DFT results

* AuAg2Sr3 [No. 65]: r2SCAN meta-GGA real part of the dielectric constant at a wavelength of 633 nm -0.50, ε″(633 nm) 7.8
* Bi2Pb2KRb [No. 44]: r2SCAN+rVV10 real part of the dielectric constant at a wavelength of 633 nm -17, ε″(633 nm) 14